Computed values

HSE06 gives a neutral La-on-Sr antisite in Sr2LaCu9 (space group C2/m) (36-atom cell, from the pure elements) (remark: doubtful: it includes the strain energy of another functional's geometry) a formation energy of -0.45 eV. HISS predicts that RbHgF₂Br (110) (space group P2₁/m) (film 11.7 angstroms in thickness) (remark: doubtful: it includes the strain energy of another functional's geometry) has a surface energy γ of 0.10 J m⁻². PET-MAD-S 1.6 (machine-learned potential) gives Au_{Cu} in MgCuO₂ (space group Cmme) (sublattice concentration 1/8) a substitution energy E_sub of 2.55 eV. r2SCAN predicts that CsHg₂GaSe₄ (001) (space group I222) (film 9.1 angstroms in thickness) has a surface energy γ of 0.14 J m⁻². r2SCAN gives Ir₃Si (101) (space group I4/mcm) (film 8.7 angstroms in thickness) a surface energy γ of 2.45 J m⁻². r2SCAN predicts that Hf₅ZrCu₁₀ (space group I4mm) has a cell volume per atom of 15.3 Å3/atom. SCAN+rVV10 predicts that the (001) surface of CaNi4Si2 (space group P42/mnm) (9.0 Å film) has a DOS within ~0.2 eV of EF of 0.657 states/eV per atom. r²SCAN+D3(BJ)+SOC predicts that TaSn3S4Se4 (space group Pm) has a DOS within ~0.4 eV of EF of 0.234 states/eV per atom. r²SCAN+rVV10 predicts that Mo_{Ta} (site 2 of 3) in Ti₃Ta₃V₂C₄ (space group P3m1) (sublattice concentration 1/12) has a DOS within ~0.4 eV of EF of 0.554 states/eV per atom, a spin polarization around the Fermi energy of 23.92 %, a total magnetization of the cell of 15.14 μB and a largest on-site spin moment of 1.971 μB. PBEsol predicts that RuRh₂Pt₆ (001) (space group C2/m) (film 7.8 angstroms in thickness) has a work function of 4.78 eV. HSEsol gives Rb4KI5 (space group I4/mmm) a calculated bandgap energy of 4.65 eV. r²SCAN+D4 predicts that RbSrSb (space group P4/nmm) has a CBM effective mass of 0.25 mₑ. PET-OMat-S (machine-learned potential) gives In substituting for Pt in orthorhombic PtSi (space group Pnma) (1 in 16) a substitution energy E_sub of 3.25 eV. r2SCAN predicts that Au_{Co} in A15 V₃Co (sublattice concentration 1/8) has a DOS within ~0.4 eV of EF of 1.075 states/eV per atom. HSE06 gives CaBiO₂I (100) (space group I4mm) (film 6.0 angstroms in thickness) an average nearest-neighbor distance ⟨dNN⟩ of 2.398 Å, a slab thickness between the outermost nuclei of 4.315 Å and a shortest interatomic contact of 2.072 Å. HSE06 gives Oᵢ⁰ in MoPd₂ (space group I4/mmm) (supercell of 27 atoms, under palladium-rich conditions) (remark: doubtful: it includes the strain energy of another functional's geometry) a formation energy of -0.49 eV. PBEsol gives a thin film exposing the (101) face of Co₃Ni₂Al₅ (film thickness ~11 Å, {510}-oriented with respect to the parent cubic axes, In in place of the outermost Al) a DOS within ~0.2 eV of EF of 0.620 states/eV per atom, a spin polarization around the Fermi energy of -12.61 % and a largest on-site spin moment of 1.308 μB. HSE06 predicts that Fe₂PtPdSi₂ (space group P4mm) has a DOS within ~0.4 eV of EF of 0.307 states/eV per atom, a spin polarization around the Fermi energy of -22.22 % and a largest on-site spin moment of 2.618 μB. HSE06 predicts that ZrSnS2Te2 (space group P3m1) has a DOS within ~0.4 eV of EF of 0.238 states/eV per atom. PBEsol predicts that Ca substituting for Ta in Ta4N5 (space group I4/m) (25% Ca) (remark: doubtful: this method may have relaxed the cell to another structure than the given one) has a DOS within ~0.4 eV of EF of 0.262 states/eV per atom. r²SCAN+SOC predicts that the (100) surface of LaRhSiN (space group P4/nmm) (5.9 Å film) has a work function of 3.38 eV. MS-B86bl predicts that Al_{Cu} in L12 AuCu₃ (space group Pm3̄m) (sublattice concentration 1/24) (remark: doubtful) has a DOS within ~0.4 eV of EF of 0.304 states/eV per atom. LDA predicts that Ti_{Hg} in stannite Cu₂HgSnTe₄ (sublattice concentration 1/4) has a calculated HOMO-LUMO gap of 0.000 eV. SCAN+rVV10 predicts that ZrRuRhGa (110) (space group F4̄3m) (film 11.0 angstroms in thickness) (remark: doubtful: it includes the strain energy of another functional's geometry) has a surface energy γ of 2.44 J m⁻².